{"compound": "C₃HfZr₂", "space_group": "I4/mmm", "method": "MS0", "average DOS within approximately ±0.4 eV of the Fermi level [states/eV per atom]": 0.135}
{"compound": "NaCl-type scandium monoselenide", "system": "Ti replacing Sc (Ti_Sc), 1 out of 16", "method": "hybrid DFT (HSE06)", "average DOS within approximately ±0.4 eV of the Fermi level [states/eV per atom]": 0.470, "spin polarization near the Fermi level [%]": -6.70}
{"compound": "TiPd", "space_group": "P4/mmm", "system": "Co substituting for Pd, 1 in 16", "method": "r2SCAN+rVV10", "average DOS within approximately ±0.4 eV of the Fermi level [states/eV per atom]": 1.119}
{"compound": "In₃N₄Y", "space_group": "Pm3̄m", "system": "C replacing N (C_N) (next to 6 In), C doping level: 25%", "method": "DFT (PBEsol)", "average DOS within approximately ±0.4 eV of the Fermi level [states/eV per atom]": 0.390}
{"compound": "LaRhSn₅", "space_group": "P4/mmm", "system": "neutral Sn-site vacancy (V_Sn) (12-fold site), supercell size: 28 atoms", "method": "optB88-vdW", "average DOS within approximately ±0.4 eV of the Fermi level [states/eV per atom]": 0.486}
{"compound": "Au₉LaZn₃", "space_group": "P1̄", "method": "hybrid DFT (HSE06)", "average DOS within approximately ±0.4 eV of the Fermi level [states/eV per atom]": 0.295}
{"compound": "molybdenum phosphide (MoP)", "space_group": "P3m1", "system": "Fe replacing Mo (Fe_Mo), 1 out of 18", "method": "DFT (LDA)", "average DOS within approximately ±0.4 eV of the Fermi level [states/eV per atom]": 0.428, "spin polarization near the Fermi level [%]": -1.17, "total spin magnetic moment of the cell [μ_B]": 1.392, "largest atomic spin magnetic moment [μ_B]": 1.438}
{"compound": "niobium indium carbide MAX phase", "space_group": "P6₃/mmc", "system": "Sn replacing In (Sn_In), 1 out of 8", "method": "DFT (PBEsol)", "average DOS within approximately ±0.4 eV of the Fermi level [states/eV per atom]": 0.449}
{"compound": "CrGa₂Pt₉", "space_group": "P4/mmm", "system": "Cd replacing Ga (Cd_Ga), 1 out of 8", "method": "DFT (r2SCAN)", "average DOS within approximately ±0.4 eV of the Fermi level [states/eV per atom]": 0.764, "spin polarization near the Fermi level [%]": 27.84, "total spin magnetic moment of the cell [μ_B]": 11.02, "largest atomic spin magnetic moment [μ_B]": 3.132}
{"compound": "TiNiCu4Al2", "space_group": "Pmmm", "method": "SCAN+rVV10", "average DOS within approximately ±0.4 eV of the Fermi level [states/eV per atom]": 0.532}
{"compound": "Al₅Co₆Ti", "space_group": "Cmmm", "system": "neutral Al antisite on the Co site (Al_Co) (next to 7 Al and 1 Ti), supercell size: 36 atoms", "method": "DFT (PBEsol)", "average DOS within approximately ±0.4 eV of the Fermi level [states/eV per atom]": 0.557, "spin polarization near the Fermi level [%]": 12.27, "total spin magnetic moment of the cell [μ_B]": 3.081, "largest atomic spin magnetic moment [μ_B]": 0.321}
{"compound": "Al₈Mn₅", "space_group": "R3m", "system": "As replacing Al (As_Al) (next to 9 Al and 3 Mn), 1 out of 16", "method": "HLE17", "average DOS within approximately ±0.4 eV of the Fermi level [states/eV per atom]": 0.512, "spin polarization near the Fermi level [%]": -31.77, "total spin magnetic moment of the cell [μ_B]": 27.71, "largest atomic spin magnetic moment [μ_B]": 3.091}